vdW-DF2 run on Zr(NEtMe)4 adsorbed on Ru(0001), with a full layer of H in fcc hollows, coverage 0.63 × 10¹⁴ cm⁻², molecular state (remark: not checked against measurements) finished: adsorption energy (negative if bound) = -0.91 eV
r²SCAN run on amorphous indium-zinc oxide (1:1 In:Zn), In atom (bonded to 5 O; 2.75 Å from the defect) at an O vacancy holding two H (charge +2; as one H on metal and a hydroxyl; the missing O was bonded to 3 In and 1 Zn; nearest metals Zn at 1.9 Å, In at 2.2 Å, In at 2.2 Å, In at 2.7 Å and Zn at 3.3 Å) (remark: not checked against measurements; a learned potential made the glass; the structure isn't a minimum in HSE06; without the cell's charged background, about 0.2 eV higher per unit of positive charge; with the core hole its sign may differ) finished: initial-state In 1s binding-energy shift (relative to its element's mean in the defect-free film) = 0.13 eV, initial-state In 1s binding-energy shift (relative to the same atom without the defect) = 0.37 eV
r²SCAN+rVV10 run on H2S adsorbed on F-terminated Si(111), with one F on each top Si atom, coverage 0.87 × 10¹⁴ cm⁻², molecular state (remark: an idealized termination) finished: shortest nonbonded distance from adsorbate S to surface F = 2.90 Å, largest change in S-H bond length on adsorption = 0.002 Å
rev-vdW-DF2//r²SCAN+rVV10 run on (3-aminopropyl)triethoxysilane adsorbed on hydroxylated anatase TiO2(001), with 4.7 terminal OH per nm², coverage 0.78 per nm², intact (remark: not checked against measurements; the real surface's reconstruction is left out) finished: adsorption energy (negative if bound) = -1.66 eV
r²SCAN+rVV10 run on α-cristobalite SiO2(101) with 4.9 single silanols per nm², reaction O-SiH2(NEt2)* → O-SiH2(NHEt)* + CH2=CH2 (alkene elimination; following O-H* + SiH2(NEt2)2 → O-SiH2(NEt2)* + HNEt2; the grafted Si is bonded to one O of the surface), 1.63 nm² cell finished: length of the new O-H bond in the product = 1.01 Å, length of the new N-H bond in the product = 1.02 Å
ωB97M-V//ωB97X-D3(BJ) run on free-electron attachment to gas-phase Sn(CF3) producing the atomic tin anion and neutral CF3 (remark: not checked against measurements) finished: thermochemical threshold energy at 0 K = 1.25 eV
r²SCAN+rVV10 run on H-covered InN(0001)-2×2 with N adatoms, reaction In(CH3)3(g) + H* → In(CH3)2* + CH4(g) (exchange with a surface group; the molecule's C atom bonds to the surface group's H atom, and the rest of the molecule stays on the surface) at a surface N adatom, 1.30 nm² cell finished: Bader charge of the reacting N atom at the transition state = -1.48 e, Bader charge of the reacting H atom at the transition state = 0.35 e, Bader charge of the reacting In atom at the transition state = 1.34 e, Bader charge of the reacting C atom at the transition state = -0.40 e
PBE0-D3(BJ)//ωB97X-D3(BJ) run on the gas-phase ligand exchange NbF5 + SiH(CH3)3 → NbHF4 + SiF(CH3)3 (remark: not checked against measurements) finished: activation enthalpy at 298 K (from separated reactants, singlet path) = 49.9 kJ/mol
RPBE//rev-vdW-DF2 run on adsorbed SiI3 on the silicon-terminated (210) surface of HfSi (indexed with b < c < a) (remark: the same calculation in rev-vdW-DF2 missed its lab check; an adsorbate has partly split; some starts fell apart, so it may be short-lived) finished: formation energy (against HI(g), SiH4(g) and H2(g)) = -3.11 eV
r²SCAN+rVV10//rev-vdW-DF2 run on *AlHCl → *AlCl + *H over Cu(111) (remark: this method puts whole depositions too far uphill) finished: reaction energy (each species adsorbed separately) = -0.26 eV
r²SCAN+rVV10 with HSE06 band edges + a hydrogenic model with r²SCAN's band mass run on InSb (indium antimonide), P at an interstitial site, under the most favourable growth conditions for the dopant, Δμ_P = -0.3 eV relative to the elemental phase (remark: an unsure finite-size correction; a lower state may be missing; not checked against measurements) finished: formation energy with Fermi level at valence band top (charge 0) = 2.51 eV
transition-state theory with Eckart tunneling on ωB97M-V//ωB97X-D3(BJ) run on gas-phase reaction CH3CH2OH + Si(OH)3(Si(OH)3) → SiH(OH)3 + Si(OH)3(OCH2CH3), second reactant: a molecular model of an oxygen vacancy, which is an Si-Si bond; surface modeled: silica (remark: not checked against measurements) finished: log10 of the rate constant in cm³ molecule⁻¹ s⁻¹ (100 °C, high-pressure limit) = -29.0, log10 of the rate constant in cm³ molecule⁻¹ s⁻¹ (200 °C, high-pressure limit) = -26.3, log10 of the rate constant in cm³ molecule⁻¹ s⁻¹ (300 °C, high-pressure limit) = -24.5, log10 of the rate constant in cm³ molecule⁻¹ s⁻¹ (400 °C, high-pressure limit) = -23.2
rev-vdW-DF2 run on HF* + * → F* + H* on Ir(111), with * a surface site finished: F-H distance in the transition state (breaking bond) = 1.31 Å, magnitude of the transition state's imaginary frequency (rigid slab) = 984 cm-1, net Bader charge on the adsorbate in the transition state = -0.29 e, zero-point correction to the forward barrier = -0.12 eV
PBE0-D3(BJ)//ωB97X-D3(BJ) run on dissociative electron ionisation of an isolated InFBr molecule into InBr⁺, atomic fluorine and 2 outgoing electrons (remark: not checked against measurements) finished: thermochemical threshold energy at 0 K = 11.87 eV
ωB97X-D3(BJ) run on gaseous PO2F, name: fluorodioxophosphorus finished: P-O distance (center to ligand) = 1.446 Å, P-F distance = 1.541 Å, F-P-O angle = 112 degrees, O-P-O angle = 135 degrees
r²SCAN run on interstitial oxygen at the commensurate Ti(0001)/RuAl(110) interface, A = 1.26 nm² per solute, coincidence lattice of 10:18 surface meshes, azimuthal rotation 5.3°, Ti strained by -2.2% and -4.2% (remark: not checked against measurements; an idealized interface, with no sites tried inside the Ti; a lower, rearranged form isn't counted; the conductor would break within itself first) finished: free-surface segregation energy from an interstitial site in bulk RuAl (negative if bound) (solute on the RuAl fracture surface) = -2.29 eV
transition-state theory on rev-vdW-DF2//r²SCAN+rVV10 run on clean (110) facet of W, reaction SiH2(NEt2)2 → SiH(NEt2)2* + H* (SiH2(NEt2)2 = bis(diethylamino)silane), 1.13 nm² surface unit cell, gas-phase pressure of 10 Pa (remark: this method missed its lab check on sticking probabilities; crowded by its periodic images) finished: Arrhenius activation energy of the reaction from the adsorbed state (250 °C) = 0.07 eV, log10 of the rate constant of the reaction from the adsorbed state in s⁻¹ (250 °C) = 12.7
r²SCAN run on Σ5 (11 7 0)/(13 1 0)[001] asymmetric tilt grain boundary in bcc Mo (remark: not checked against measurements) finished: work of separation to the crystal's plain, relaxed faces = 4.71 J/m², work of cleaving the perfect crystal on the boundary's planes = 6.80 J/m²
ωB97M-V//ωB97X-D3(BJ) run on gas-phase ion-pair formation e⁻ + SiHEt3 → SiHEt2⁺ + C2H5⁻ + e⁻ (remark: not checked against measurements) finished: thermochemical threshold energy at 0 K = 10.37 eV
HSE06 at r²SCAN's lattice run on monoclinic zirconia [P21/c, no. 14], H at an interstitial site paired with H at an interstitial site, charge 0, C1 symmetry, local vibrational mode: the 3rd highest of 4, a rattling of H2 mixed with its rotation, which is far from harmonic finished: harmonic wavenumber = 1088 cm-1
HSE06 on r²SCAN geometries run on amorphous In-Ga-Zn oxide (In:Ga:Zn = 1:3:2), O atom (bonded to 2 In and 1 Zn; 2.74 Å from the defect) at an O vacancy holding two H (charge 0; as two H on metals; the missing O was bonded to 2 Ga and 1 Zn; nearest metals Ga at 1.7 Å, Zn at 2.0 Å, Ga at 2.0 Å, Ga at 3.1 Å and In at 3.4 Å) (remark: such values missed their lab check; a learned potential made the glass) finished: quadrupole coupling C_Q of ¹⁷O = -2.03 MHz
r²SCAN+rVV10 run on 4H-SiC(0001), with one OH on each top Si atom, etch step (*C)3Si(OH) + H2O(g) → (*C)2Si(OH)2 + *CH (H2O breaking the Si-C back bond), 0.98 nm² cell (remark: on the hexagonally stacked one of this polytype's two terraces) finished: highest occupied level of the slab (before the step, relative to vacuum) = -5.79 eV, lowest unoccupied level of the slab (before the step, relative to vacuum) = -3.01 eV, change in the cell's outward dipole (with the products adsorbed, from the surface before the step) = -0.01 e Å
HSE06 on r²SCAN+rVV10 geometries run on wurtzite GaN with Mg on 4.17% of the cation sites and Si on 4.17% of the cation sites, stress-free, one quasi-random Ga44Mg2Si2N48 cell (remark: this method missed its lab check) finished: theoretical band gap (counting any defect levels) = 3.3 eV
LDA + Kubo-Greenwood on PBEsol geometries run on Mo2N [I41/amd], randomly placed Cl atoms on N sites, 12.0 per 100 lattice sites, or 36% of the N sites, atoms at rest, averaged over directions (remark: not checked against measurements; the perfect host distorts too; even the perfect host changes shape in PBEsol, so it may not keep this structure; the lattice partly rebuilt itself on relaxing; a cell changed shape, which a film might not allow; not fully relaxed) finished: residual resistivity = 148 μΩ cm, residual resistivity per defect concentration = 12 μΩ cm per % of sites
r²SCAN+rVV10//rev-vdW-DF2 run on H atom transfer from adsorbed CH2CCH2 to the Al-terminated θ-CuAl2(001) surface, leaving CH2CCH* (remark: the same calculation in rev-vdW-DF2 missed its lab check; the surface itself rearranges) finished: activation barrier from the adsorbed reactant = 1.56 eV, energy of the transition state relative to the gas-phase reactant = -0.87 eV
scalar-relativistic r²SCAN run on isolated system of one neutral hydrogen atom and one neutral cobalt atom, lowest state identified, negative values mean the cobalt end is negative finished: dipole moment (0.05 Å apart) = 0.30 D, dipole moment (0.07 Å apart) = 0.39 D, dipole moment (0.1 Å apart) = 0.37 D, dipole moment (0.125 Å apart) = 0.34 D, dipole moment (0.15 Å apart) = 0.34 D, dipole moment (0.2 Å apart) = 0.38 D
r²SCAN+rVV10//rev-vdW-DF2 run on reaction SiH3N(C(CH3)(NCH3))(CH3)* → Me-amd* + SiH3* on Sc/Si-terminated ScSi(010) (axes c < a < b), Me-amd: N,N'-dimethylacetamidinate (remark: the same calculation in rev-vdW-DF2 missed its lab check; it probably has a faster way to split) finished: activation barrier from the adsorbed reactant = 0.21 eV, energy of the transition state relative to the gas-phase reactant = -2.28 eV
RPBE//rev-vdW-DF2 run on reaction Co(acac)3* → Co(CH3C(O)CHC(CH2)O)(acac)2* + H* on Al/Co-terminated CoAl(110), acac: acetylacetonate (remark: the reactant is unbound in this method, so this means little) finished: activation barrier from the adsorbed reactant = 0.34 eV
optB88-vdW//rev-vdW-DF2 run on adsorbed RhCl(PF3)2 on Rh(211) (remark: the same calculation in rev-vdW-DF2 missed its lab check; a bond is so stretched that an adsorbate may be little more than its pieces; some starts fell apart, so it may be short-lived) finished: adsorption energy (negative if bound) = -4.23 eV, formation energy (against Rh(s), HCl(g), HF(g), PH3(g) and H2(g)) = -7.24 eV
ωB97M-V/SMD//B3LYP-D4 run on reaction of H2O2 with Si(OH)2(GeH3)2 in water to give H2O and Si(OH)2(GeH3)(OGeH3), 1 M in pure H2O, no dissociation, no explicit solvent waters (remark: checked against only a few measurements) finished: Gibbs energy of reaction at 25 °C = -470.1 kJ/mol, electronic energy of reaction = -485.3 kJ/mol
r²SCAN run on non-crystalline In–Ga–Zn oxide with [In]:[Ga]:[Zn] = 1:4:1, O atom (bonded to 3 Ga; 2.73 Å from the defect) at interstitial H (charge -1; as H on metal; nearest metals Ga at 1.6 Å, Zn at 2.5 Å, Ga at 2.7 Å, In at 2.9 Å and In at 3.3 Å) (remark: such values missed their lab check; a learned potential made the glass; usually not the lowest form at this charge) finished: quadrupole coupling C_Q of ¹⁷O = 4.26 MHz, field-gradient asymmetry η = 0.67
harmonic transition-state theory on RPBE//rev-vdW-DF2 run on surface dissociation step CH3CNCH3* + * → CH3NCCH2* + H* on Al/Sc-terminated Al3Sc(111) finished: log10 of the forward rate constant in s⁻¹ (200 °C) = 3.3, log10 of the forward rate constant in s⁻¹ (300 °C) = 5.0, log10 of the forward rate constant in s⁻¹ (400 °C) = 6.1, log10 of the backward rate constant in s⁻¹ (300 °C, per site at unit coverages) = 5.9